First-principles data

DD-r2SCAN gives a Bi-on-Y substitution in cubic yttrium oxide (Y site, CN = 6 (O), d_avg = 2.28 Å, M = 1 μB (q = +1), 0 μB (q = 0)) (remark: one charge is never the lowest (negative U); the host also self-traps holes; such barriers missed their lab check, and real ones can be far lower) a classical capture barrier from the configuration-coordinate curves (hole capture at charge 0) of 0.49 eV and a Marcus capture barrier (hole capture at charge 0) of 0.34 eV.